DFT results

[LC-ωPBE-D3(BJ)/SMD//B3LYP-D4] Si–C bond cleavage by HF in the low-k organosilicate cluster model SiF₃-CH₃ in aqueous solution, no further explicit waters, etchant at 1 mol/L, direct path with no adduct (remark: this method missed its lab check): Gibbs energy of activation at 25 °C taken as the largest increase from the reactants or any preceding minimum = 165.3 kJ/mol, log10 of the pseudo-first-order Eyring rate constant per bond in s⁻¹ at 25 °C and 1 mol/L etchant = -16.2